Calculated properties

Formula	System	Functional	Remark	Result
non-crystalline SiOₓ of composition x = 1.5 (Si44O66 cell)	reaction Si-O + NH3 → Si-NH2 + H-O of one molecule with one Si-O bond, at one typical 1.61 Å bond of the attacked SiO4 unit, leaving O shared by 2 Si with a bond angle of 165°, transition-state values	r²SCAN+rVV10	the glass is a bond-switching model	atoms-in-molecules (AIM) charge on the Si undergoing attack 3.23 e; atoms-in-molecules (AIM) net charge of the leaving oxygen -1.54 e; Bader effective charge of the N atom originating from the molecule -1.52 e; Bader charge on the transferred H atom 0.55 e
bare β-Si3N4(10-10)	Cl atom (in BCl2; bonded to B; one of 2 alike) of reacted BCl3 (split into BCl2 (on N) and Cl (on Si)), coverage 0.76 per nm²	r²SCAN ΔSCF on r²SCAN+rVV10 geometries	not checked against measurements; other products may be lower	Cl 2p3/2 XPS chemical shift referenced to the Cl atom bonded to B in the free BCl3 molecule -1.50 eV; ΔBE_initial(Cl 2p3/2) vs. Cl bonded to B in BCl3(g) -0.21 eV; final-state contribution to the Cl 2p3/2 core-level shift relative to Cl bonded to B in gas-phase BCl3 -1.29 eV
fluorinated rutile SnO2(110), with 9.3 F per nm²	ligand transfer F* + AlCl(CH3)2 → Cl* + AlF(CH3)2, which hands Cl to a top Sn atom (originally bonded to 5 O and 1 F), 1.29 nm² cell	HSE06-D3(BJ)//r²SCAN+rVV10	r2SCAN+rVV10 missed its lab check on barriers; a barrierless path may exist; a higher saddle may lie on the way; a lower path may exist; its electronic state is in doubt; other bonds change too; sensitive to the slab's thickness; the path was followed in a higher electronic state; the products lie above the transition state; the saddle covers only part of the step	overall energy barrier, desorption included (largest energy rise from any state to any later state) 1.42 eV
planar-constrained hexagonal h-AlN with 16.7% of the cations replaced by Ca and 16.7% by Zr	film constrained in plane to the (0001) net of the wurtzite phase, equibiaxial strain 0%, alloy modeled by one Al32Ca8Zr8N48 SQS	r²SCAN	not checked against measurements	a 3.310 Å; unit-cell edge c 4.706 Å